Task: estimate the r²SCAN+rVV10 result for a free-standing (110) film of 8 cation layers cut from monoclinic (P21/c) ZrO2 (with 1 × (O replaced by 2 Cl) on each face per 39 Å² cell) (remark: not checked against measurements).
Answer: average bond length of surface Cl bonded to 1 cation 2.38 angstrom, Bader charge averaged over surface Cl atoms with 1 cation–Cl bond -0.65 e, average surface M–Cl_2c bond length 2.63 angstrom, average Bader charge of surface Cl_2c -0.69 e, average surface M–O_3c bond length 2.10 angstrom and average Bader charge of surface O_3c -1.29 e

Task: estimate the r²SCAN+rVV10 result for an m-HfO2 (111) slab in vacuum (P21/c, 5 cation layers) (Cl substituted for O at 2 Cl per O, 1 O replaced per 49 Å² on each face) (remark: not checked against measurements).
Answer: average bond length of surface Cl bonded to 1 cation 2.44 angstrom, Bader charge averaged over surface Cl atoms with 1 cation–Cl bond -0.67 e, average surface M–Cl_2c bond length 2.58 angstrom, average Bader charge of surface Cl_2c -0.67 e, average surface M–O_2c bond length 1.97 angstrom and average Bader charge of surface O_2c -1.24 e

Task: estimate the r²SCAN+rVV10 result for a free-standing rutile (P42/mnm) SnO2(100) slab with 6 cation layers (2×1 lateral supercell (A = 30 Å²), top and bottom surfaces each carrying 2 HCl) (remark: not checked against measurements).
Answer: average bond length of surface Cl bonded to 1 cation 2.39 angstrom, Bader charge averaged over surface Cl atoms with 1 cation–Cl bond -0.59 e, average surface M–O_3c bond length 2.07 angstrom, average Bader charge of surface O_3c -1.29 e, mean cation–OH bond distance for 2-fold coordinated OH at the surface 2.05 angstrom and avg. OH Bader charge (at the surface, bound to 2 cations) -0.65 e

Q: What does r²SCAN+rVV10 give for a free-standing (101) slab of tetragonal (P42/nmc) Hf0.5Zr0.5O2 with 5 cation layers (indexing cell: 3.6 × 3.6 × 5.2 Å, cation order: alternating Hf/Zr planes, HCl coverage: 3 per 45 Å² cell on each face) (remark: not checked against measurements; it may have no barrier to the lower form; sensitive to the arrangement of H; only metastable)?
A: The mean bond length of Cl bound to 1 cation (at the face with the higher vacuum level) is 2.52 Å, the mean Bader charge of Cl bound to 1 cation (at the face with the higher vacuum level) is -0.67 e, the mean cation–Cl bond length for 2-coordinate Cl on the higher-vacuum-level side is 2.61 angstrom, the average Bader charge of 2-fold cation-coordinated chlorine at the higher-vacuum-level surface is -0.67 e, the mean cation–O bond length for 2-coordinate O on the higher-vacuum-level side is 2.04 angstrom and the average Bader charge of 2-fold cation-coordinated oxygen at the higher-vacuum-level surface is -1.32 e.

Q: What does r²SCAN+rVV10 give for a freestanding (10-10)-oriented film of wurtzite GaN (P63mc, 6 cation layers thick) (2×1 lateral supercell (A = 33 Å²), top and bottom surfaces each carrying 2 HCl) (remark: not checked against measurements)?
A: The average bond length of surface Cl bonded to 1 cation is 2.16 angstrom, the Bader charge averaged over surface Cl atoms with 1 cation–Cl bond is -0.59 e, the average surface M–N_4c bond length is 1.94 angstrom, the average Bader charge of surface N_4c is -1.62 e, the mean cation–NH bond distance for 3-fold coordinated NH at the surface is 1.94 angstrom and the avg. NH Bader charge (at the surface, bound to 3 cations) is -1.06 e.